Simulation summary

silver tetraiodozincate (Aem2)
functional: DFT (PBEsol)
remark: doubtful
hole effective mass m_h* harmonically averaged over directions: 0.800 m_0

ordered SnSe0.5Te0.5, two-dimensional crystal
functional: DFT-LDA
hole effective mass m_h* harmonically averaged over directions: 0.072 m_0

gallium vanadate (Cmcm), cell parameters taken from AlVO4
functional: HSE06 hybrid DFT
remark: doubtful
hole effective mass m_h* harmonically averaged over directions: 1.343 m_0

Ti3Si4C7 (R3m), (0001) in-plane biaxial strain of +2.4%
functional: WC
hole effective mass m_h* harmonically averaged over directions: 3.021 m_0

ilmenite-type zinc metatitanate (R-3)
functional: mBJ
hole effective mass m_h* harmonically averaged over directions: 1.769 m_0

ZrTh2O6 (P-3m1)
functional: r2SCAN meta-GGA
remark: doubtful
hole effective mass m_h* harmonically averaged over directions: 1.882 m_0

CaCsP (P4/nmm)
functional: r²SCAN+D4
hole effective mass m_h* harmonically averaged over directions: 1.226 m_0

SeS (P1), +1% biaxial strain in the (001) plane
functional: rev-vdW-DF2
remark: doubtful: it relaxed to a cell whose proportions differ from the given one's by over 8%
hole effective mass m_h* harmonically averaged over directions: 0.463 m_0
total energy per atom referenced to zero strain: 0.203 meV/atom
⟨σ_∥⟩ (tension positive): 0.209 GPa

AuSrO2 (C2/m)
functional: mBJ
hole effective mass m_h* harmonically averaged over directions: 0.930 m_0

TaTl2SCl5 (I4mm)
functional: rMS-RPBEl
hole effective mass m_h* harmonically averaged over directions: 1.788 m_0

ordered Ga0.875Al0.125N (Cm), at a pressure of 6 GPa
functional: mBJ
hole effective mass m_h* harmonically averaged over directions: 0.724 m_0

Mg2Pb2S3Se (Cmm2)
functional: DFT-LDA
hole effective mass m_h* harmonically averaged over directions: 0.488 m_0